First-principles data

* V4GeC2S (space group P-6m2): DFT (r2SCAN) enthalpy of formation -0.69 eV atom⁻¹
* CuCo2La (space group Pmmn): DFT (r2SCAN) enthalpy of formation 0.03 eV atom⁻¹
* Ag2CuMg (space group I4/mmm): DFT (r2SCAN) enthalpy of formation -0.05 eV atom⁻¹
* Mn2Ti6Hf (space group C2/m): DFT (r2SCAN) enthalpy of formation -0.05 eV atom⁻¹
* CuRhBa (space group P-6m2): DFT (r2SCAN) enthalpy of formation -0.07 eV atom⁻¹
* Zn6ZrSc5 (space group Cmmm): DFT (r2SCAN) enthalpy of formation -0.38 eV atom⁻¹
* TlK3Po2 (space group Ibam): r2SCAN+rVV10 enthalpy of formation -0.84 eV atom⁻¹
* AlS2H (space group Cmc2_1): r2SCAN+rVV10 enthalpy of formation -0.84 eV atom⁻¹
* PbPdY (space group P-62m): DFT (r2SCAN) enthalpy of formation -0.81 eV atom⁻¹
* In9Sr3Ge2 (space group Immm): DFT (r2SCAN) enthalpy of formation -0.36 eV atom⁻¹
* UScSr2S6 (space group P2_1/c): DFT (r2SCAN) enthalpy of formation -2.13 eV atom⁻¹
* Y6Ge2BiSe3 (space group C2/m): r2SCAN+rVV10 enthalpy of formation -1.63 eV atom⁻¹
* Ga5Rh2La5 (space group C2/m): DFT (r2SCAN) enthalpy of formation -0.70 eV atom⁻¹
* La6TeSe3S2 (space group C2/m): r2SCAN+rVV10 enthalpy of formation -2.23 eV atom⁻¹
* AlPt2Zr2Sb (space group I-42d): DFT (r2SCAN) enthalpy of formation -1.17 eV atom⁻¹
* Ag4SrAs2 (space group R-3m): DFT (r2SCAN) enthalpy of formation -0.38 eV atom⁻¹
* Cu2AgI4 (space group P-42m): r2SCAN+rVV10 enthalpy of formation -0.20 eV atom⁻¹
* Cu2Ni6Co (space group P-6m2): DFT (r2SCAN) enthalpy of formation 0.09 eV atom⁻¹
* Au6La2Ca (space group P6/mmm): DFT (r2SCAN) enthalpy of formation -0.83 eV atom⁻¹
* Al6V2Hf3 (space group Pmmn): DFT (r2SCAN) enthalpy of formation -0.40 eV atom⁻¹
* RhZr5 (space group C2/m): DFT (r2SCAN) enthalpy of formation -0.26 eV atom⁻¹
* Zn11RhMg17 (space group Cm): DFT (r2SCAN) enthalpy of formation -0.12 eV atom⁻¹
* RhNi2Ta (space group P4/mmm): DFT (r2SCAN) enthalpy of formation -0.45 eV atom⁻¹
* Pd3K2Te4 (space group Fmmm): r2SCAN+rVV10 enthalpy of formation -0.68 eV atom⁻¹
* Sr2Ca3Au4 (space group P21/c): DFT (r2SCAN) enthalpy of formation -0.80 eV atom⁻¹
* GaPSe4 (space group C222_1): r2SCAN+rVV10 enthalpy of formation -0.30 eV atom⁻¹
* Cr2GdSi2 (space group I4/mmm): DFT (r2SCAN) enthalpy of formation -0.54 eV atom⁻¹
* Au2Ca3Si4 (space group C2/m): DFT (r2SCAN) enthalpy of formation -0.67 eV atom⁻¹
* ordered YTe0.2Se0.8 (space group C2/m): r2SCAN+rVV10 enthalpy of formation -1.93 eV atom⁻¹
* C2H5N5 (space group P3_1): r2SCAN+rVV10 enthalpy of formation -0.03 eV atom⁻¹
* SnInAu6 (space group I4/mmm): DFT (r2SCAN) enthalpy of formation -0.07 eV atom⁻¹
* Li2SO4 (space group Cmcm): DFT (r2SCAN) enthalpy of formation -2.01 eV atom⁻¹ [expt.: Li2SO4 (β, P21/c): formation enthalpy -343.33 kcal/mol]